First-principles data

compound	space group	theory	electronic DOS in a window of about ±0.2 eV centered on the Fermi energy [states/eV per atom]	spin polarization near EF [%]	arithmetic mean of the Voigt and Reuss shear moduli [GPa]	isotropic Young's modulus in the Voigt–Reuss–Hill (VRH) scheme [GPa]	elastic modulus C11 [GPa]	elastic modulus C12 [GPa]
Co2FePd	P4/nmm	LDA	0.969	-59.92	87.34	233.5	319.0	178.9